When In2GaAl2As5 (I-4m2) is calculated with r2SCAN meta-GGA, the density is 4.842 g/cm³, the mean distance to the nearest neighbour is 2.502 Å, the lattice constant a is 4.129 Å, the lattice constant c is 29.29 Å and the mean distance from the As site to its 4 nearest neighbours is 2.533 Å. When Zr2TiPd2In3 (Amm2) is calculated with r2SCAN meta-GGA, the density is 8.298 g/cm³, the mean distance to the nearest neighbour is 2.810 Å, the lattice constant a is 3.213 Å, the lattice constant b is 13.10 Å, the lattice constant c is 7.488 Å and the mean distance from the Pd site to its 11 nearest neighbours is 2.908 Å. We ran r2SCAN meta-GGA on BaMg2Cu2 (I4/mmm) and found that its density is 4.406 g/cm³, its mean distance to the nearest neighbour is 2.847 Å, its lattice constant a is 4.402 Å, its lattice constant c is 12.18 Å and its mean distance from the Cu site to its 5 nearest neighbours is 2.765 Å. When NiCu5Sn2 (Amm2) is calculated with DFT (PBEsol), the density is 9.415 g/cm³, the mean distance to the nearest neighbour is 2.567 Å, the lattice constant a is 4.274 Å, the lattice constant b is 5.359 Å, the lattice constant c is 9.452 Å and the mean distance from the Ni site to its 12 nearest neighbours is 2.665 Å. We ran r2SCAN meta-GGA on K3Sc2AlSb3H3 (R3) and found that its density is 2.959 g/cm³, its mean distance to the nearest neighbour is 2.279 Å, its lattice constant a is 8.017 Å, its lattice constant c is 18.23 Å and its mean distance from the K site to its 3 nearest neighbours is 2.826 Å. We ran r2SCAN meta-GGA on ScHfRuPt (F-43m) and found that its density is 12.53 g/cm³, its mean distance to the nearest neighbour is 2.818 Å, its lattice constant a is 6.507 Å and its mean distance from the Pt site to its 8 nearest neighbours is 2.818 Å. When Fe3Zn (Pm-3m) is calculated with r2SCAN meta-GGA, the density is 7.995 g/cm³, the mean distance to the nearest neighbour is 2.576 Å, the lattice constant a is 3.644 Å and the mean distance from the Zn site to its 12 nearest neighbours is 2.576 Å. When MgScIrNi (F-43m) is calculated with r2SCAN meta-GGA, the density is 8.717 g/cm³, the mean distance to the nearest neighbour is 2.706 Å, the lattice constant a is 6.248 Å and the mean distance from the Ni site to its 8 nearest neighbours is 2.706 Å.